First-principles data

r²SCAN run on B5N3As2 in Imm2, on the lattice of B5N3P2 (remark: doubtful) finished: real refractive index (589 nm) = 2.650
PET-OMat-S (machine-learned potential) run on CaNi3ZnAl in P2/m finished: wavenumber of the lowest-lying optical phonon at the Brillouin zone centre (negative if imaginary) = 117.8 cm⁻¹